Sr5Ni2Bi (I4/mcm); r²SCAN; n(Ni 3d) per atom summed over filled states 9.1; occupied Ni 3d band centre relative to EF -1.29 eV; n(Bi 6s) per atom summed over filled states 1.9; occupied Bi 6s band centre relative to EF -10.86 eV; n(Bi 6p) per atom summed over filled states 4.9; occupied Bi 6p band centre relative to EF -2.40 eV
Y4PtIn (F-43m); r²SCAN; n(In 5p) per atom summed over filled states 2.5; occupied In 5p band centre relative to EF -2.04 eV